- Zr4InN2 [Cmcm], Ga at the In position (Ga_In), 1 out of 4: DFT-HSE06 average DOS within approximately ±0.4 eV of the Fermi level 0.304 states/eV per atom
- Mn3Co4Pt [P-4m2], Pd at the Co position (Pd_Co) (site 3 of 3), 1 out of 16: DFT-r2SCAN (remark: doubtful: the cells may be in different spin or electronic states, so their differences needn't come from the stated change) cell length c 7.569 Å, change in average atomic volume 1.628 %
- Mg2La3Ga9 [C2/m], neutral La vacancy (V_La) (next to 14 Ga and 2 Mg), 28-atom cell, chemical potentials of the pure elements: optPBE-vdW (remark: doubtful: it includes the strain energy of another functional's geometry) defect formation energy 2.54 eV
- Nb7AlB6 [P-1], closely spaced impurity pair: DFT-r2SCAN average DOS within approximately ±0.4 eV of the Fermi level 0.253 states/eV per atom, energy of the pair relative to the two isolated defects -0.112 eV